DFT results

Ag<sub>2</sub>NiO<sub>2</sub> (space group R-3m) by r²SCAN+U -> rms displacement along one axis at 298 K (Ag) 0.095 Å, rms displacement along one axis at 298 K (Ni) 0.072 Å, rms displacement along one axis at 298 K (O) 0.107 Å
UVO<sub>5</sub> (space group Pbcm), calculated at 300 K by r²SCAN+U -> median speed (heat carriers along the best direction) 3.7 km/s, median lifetime (heat carriers along the best direction) 5.7 ps